the gas-phase dissociative ionization e⁻ + ScH(OMe)2 → ScH(OMe)⁺ + OCH3 + 2 e⁻ was studied in B2GP-PLYP-D3(BJ)//ωB97X-D3(BJ) (remark: not checked against measurements), where its thermochemical threshold energy at 0 K equals 11.23 eV.
One impact of a neutral 15 eV Ar atom on fluorinated monoclinic HfO2(-111), with 18.3 F per nm² (incident along the normal, aimed at a point 0.1 Å from the middle of the widest gap between the top atoms, on a line that passes 1.73 Å from F 1.0 Å above the top and 1.85 Å from F 0.3 Å above the top, slab at 0 K, depths below the host's highest atom, negative above it) was studied in r2SCAN molecular dynamics (remark: one trajectory, not a mean), where its distance from the projectile to its nearest atom (at 1.3 fs) equals 3.43 Å, its distance from the projectile to its nearest atom (at 8.9 fs) equals 2.89 Å, its distance from the projectile to its nearest atom (at 16.6 fs) equals 2.42 Å, its distance from the projectile to its nearest atom (at 24.5 fs) equals 2.11 Å, its distance from the projectile to its nearest atom (at 33.5 fs) equals 1.89 Å and its distance from the projectile to its nearest atom (at 37.7 fs) equals 1.79 Å.
Within transition-state theory on rev-vdW-DF2//r2SCAN+rVV10, the reaction O-[C4H12NSi]* + Mo(NtBu)2(NMe2)2 → O-Mo(NtBu)2(NMe2)* + [C4H12NSi]NMe2 (Mo(NtBu)2(NMe2)2 = bis(tert-butylimido)bis(dimethylamido)molybdenum) at a full inhibitor layer of bis(dimethylamino)dimethylsilane (bound by SiMe2(NMe2)2 + H* → SiC4H12N* + C2H7N; 1.8 per nm²), less one molecule per cell, on a-Al2O3 with a surface OH coverage of 7.2 per nm² (1.11 nm² cell, gas at 10 Pa) (remark: not checked against measurements; an unconfirmed saddle; crowded by its periodic images; one patch of a glass that a learned potential made; other bonds change too; the slab has a lower form; with estimated vibrations) is found to have a log10 of the rate constant of the reaction from the adsorbed state in s⁻¹ (250 °C) of -8.6.
An O atom (bonded to 2 Si at 1.62 to 1.64 Å with an angle of 135°; 3.3 Å from the defect's centre; 0.5 Å into the amorphous SiO2 from the interface) at a Si dangling bond (backed by three Si, a centre of the Pb family) (charge +1; 1.3 Å into the Si from the interface) in a stack of SiO2 on Si(110) was studied in HSE06 ΔSCF (remark: atoms' shifts narrowly missed their lab check; one small model of the interface), where its core-level O 1s binding-energy shift (relative to the same atom without the defect) equals 0.46 eV.
Within scalar-relativistic LDA, the Cr + Tc system (two neutral atoms in free space) (lowest electronic state found, head-on collision, by centre-of-mass energy) (remark: not checked against measurements) is found to have a distance of closest approach (at 1 eV) of 1.442 Å, a distance of closest approach (at 3 eV) of 1.405 Å, a distance of closest approach (at 10 eV) of 1.317 Å, a distance of closest approach (at 30 eV) of 1.181 Å, a distance of closest approach (at 100 eV) of 0.983 Å and a distance of closest approach (at 300 eV) of 0.791 Å.
Within HSE06 on r2SCAN geometries (VASP), Se on Si's site at the extrinsic stacking fault on (111) in Si in Fd-3m (charge 0) (remark: not checked against measurements) is found to have a segregation energy (on the site nearest the fault plane, negative if bound) of -0.094 eV and a segregation energy (on the lowest site near the fault, negative if bound) of -0.118 eV.
a wurtzite Al0.75Sc0.25N(0001) capacitor with short-circuited Cr(111) electrodes (8 cation planes thick, ordered alloy with zigzag chains of the rarer cation, bcc Cr strained to fit the film, abrupt single-domain model) was studied in PBEsol on r2SCAN+rVV10 geometries (remark: not checked against measurements; the electrode is strained by up to 7.1%; an electrode reconstructed; sensitive to spin), where its out-of-plane electric field in the film (negative if it opposes the polarization) equals 0.3 MV/cm.
A C atom (in CH3Al; bonded to 3 H and Al) of the adsorbed product of the step O-H* + O-AlMe2* → (O)2AlMe* + CH4 (earlier: AlMe3 monomer binds at O-H and loses Me as CH4) on amorphous SiO2 surface at a coverage of 4.1 OH per nm² (coverage 0.69 per nm²) was studied in r2SCAN+rVV10 (remark: one small patch, and a learned potential made the glass; the surface is metastable, as it has a lower form; the product may have lower forms), where its bond length C-H equals 1.09 Å, its bond length C-Al equals 1.92 Å and its height above the adsorbate-free surface's top heavy atom equals 2.0 Å.
Within scalar-relativistic r2SCAN, the Te + Tl system (two neutral atoms in free space) (lowest electronic state found, spin-unrestricted) is found to have an expectation value of S² (0.4 Å apart) of 3.76, an expectation value of S² (0.45 Å apart) of 3.76, an expectation value of S² (0.5 Å apart) of 3.76, an expectation value of S² (0.6 Å apart) of 8.76, an expectation value of S² (0.7 Å apart) of 3.76 and an expectation value of S² (0.8 Å apart) of 3.76.
A Zn atom (bonded to 4 O at 1.90 to 2.05 Å) in low-density amorphous InGaZnO4 (5.24 g/cm³) (defect-free, quenched sample 1) was studied in HSE06 on r2SCAN geometries (remark: such values missed their lab check; a learned potential made the glass), where its quadrupole coupling C_Q of ⁶⁷Zn equals 25.8 MHz.
the α-PbO2 form of TiO2 co-doped on the Ti sublattice with 2 In and 2 Sb per 8 formula units (lowest arrangement found, stress-free) was studied in HSE06 on r2SCAN+rVV10 geometries (remark: the same calculation in r2SCAN+rVV10 missed its lab check; these methods wrongly put other TiO2 phases below rutile; the α-PbO2-type cell's phonons weren't tested), where its energy relative to the rutile phase equals -45.2 meV per formula unit.
Within r2SCAN-D4//PBE0-D3(BJ), the gas-phase reaction RhF6 → RhF4 + F2 (remark: not checked against measurements) is found to have a reaction enthalpy at 298 K of 296.3 kJ/mol.
Within LAK on r2SCAN geometries, an O atom (bonded to 2 In and 1 Ga; 3.19 Å from the defect) at an O vacancy (charge +2; the missing O was bonded to 1 In, 1 Ga and 2 Zn; nearest metals Zn at 2.4 Å, In at 2.5 Å, Zn at 2.7 Å, Zn at 2.9 Å and Ga at 3.0 Å) in a-InGaZnO (In:Ga:Zn = 1:1:2) (remark: such values missed their lab check; a learned potential made the glass; includes a lasting rearrangement of the glass) is found to have a quadrupole coupling C_Q of ¹⁷O of 4.04 MHz.
the reaction MoF6(g) + 3 CH3CH(CH3)OH(g) → Mo(s) + 3 CH3C(CH3)O(g) + 6 HF(g) was studied in CCSD(T) with measured sublimation enthalpies, where its reaction enthalpy at 298 K equals 0.79 eV.
gaseous ZnEt(OSiH3) (name: ethyl(siloxo)zinc) was studied in ωB97X-D3(BJ), where its zero-point energy equals 2.575 eV.
Ni at the Σ7 (21-30)[0001] symmetric tilt grain boundary in hcp Ru (one solute atom per 0.61 nm²) was studied in r²SCAN (remark: not checked against measurements; the host has moments that may be an artifact), where its free-surface segregation energy from a substitutional site in bulk Ru (negative if bound) (solute at its most stable site on either fracture surface) equals -0.84 eV.
a free-standing (001) film of 12 cation layers cut from polar orthorhombic (Pca21) ZrO2 (polar axis c, with 1 × (F⁻ added on the positive face and O replaced by F on the negative face) per 27 Å² cell) was studied in r2SCAN on r2SCAN+rVV10 geometries (remark: not checked against measurements), where its surface energy (mean of both faces, relative to the crystal and free HF and H2O at 0 K) equals 1.00 J/m2, its energy relative to the bulk monoclinic (P21/c) phase and free HF and H2O at 0 K equals 188.5 meV per cation, its energy of the crystal that it was cut from relative to the bulk monoclinic (P21/c) phase equals 50.0 meV per cation and its vacuum level at the polarization's positive face minus that at its negative face equals -0.66 eV.
the Ru monomer on Cu(111) with a quarter of the first-layer atoms replaced by Pd was studied in r2SCAN+rVV10 (remark: the added element's arrangement is assumed), where its distance to the nearest Cu atom (at the easiest hop's saddle) equals 2.37 Å, its height above the clean surface's outermost atom (at the easiest hop's saddle) equals 1.90 Å, its Bader charge (at the easiest hop's saddle) equals 0.20 e and its magnitude of its Hirshfeld spin moment (at the easiest hop's saddle) equals 2.79 μB.
Within GGA-PBEsol, the band of the Si-N stretch of NH2 bonded to Si (mixed with the motion of the slab's own bonds; 2 modes per cell) at the reacting site before the step N-H* + SiMe3(NMe2) → N-SiMe2(NMe2)* + CH4 on (0001)-oriented β-Si3N4 with 6.0 NH2 and 6.0 NH surface species per nm² (1.5 nm² cell) (remark: not checked against measurements; rough, from few k-points) is found to have an infrared intensity (per cell, summed over both in-plane directions) of 190 km/mol.
the gas-phase ion-pair formation e⁻ + GeCl3(OH) → GeCl2(OH)⁺ + Cl⁻ + e⁻ was studied in PBE0-D3(BJ)//ωB97X-D3(BJ) (remark: not checked against measurements), where its thermochemical threshold energy at 0 K equals 8.57 eV.
Within transition-state theory on PBE0-D3(BJ), the gas-phase reaction GaEt3 + NH3 → GaEt2(NH2) + C2H6 (remark: not checked against measurements; the barrier from the reactants' complex may be much higher) is found to have a log10 of the rate per molecule in s⁻¹ under 100 Pa of the co-reactant (200 °C) of -3.9, a log10 of the rate per molecule in s⁻¹ under 100 Pa of the co-reactant (300 °C) of -2.7 and a log10 of the rate per molecule in s⁻¹ under 100 Pa of the co-reactant (400 °C) of -1.9.
Within PBEsol on HSE06 geometries, N on Ga's site in wurtzite GaN in P63mc (charge -1, spin 1/2, about Cs symmetry) is found to have a net spin on all the Ga atoms of 0.10 electrons and a net spin on all the N atoms of 0.90 electrons.
Sc-substituted GaN in the zinc blende structure, with a Sc cation site fraction of 12.5% (stress-free, one quasi-random Ga42Sc6N48 cell) was studied in r2SCAN+rVV10, where its effective coordination number of Ga equals 4.0, its mean bond length of Ga equals 1.951 Å, its effective coordination number of Sc equals 4.0, its mean bond length of Sc equals 2.063 Å, its effective coordination number of N equals 4.0 and its mean bond length of N equals 1.961 Å.
A gold-on-indium substitution in bixbyite In2O3 in Ia-3 (charge 0, on the In site with 6 O at 2.13 to 2.23 Å) was studied in r²SCAN (remark: such values missed their lab check), where its initial-state O 1s binding-energy shift from the perfect crystal (mean over 2 atoms 2.0 Å from the defect's centre) equals 0.85 eV, its initial-state O 1s binding-energy shift from the perfect crystal (mean over 2 atoms 2.1 Å from the defect's centre) equals 0.73 eV and its initial-state O 1s binding-energy shift from the perfect crystal (mean over 2 atoms 2.6 Å from the defect's centre) equals -0.76 eV.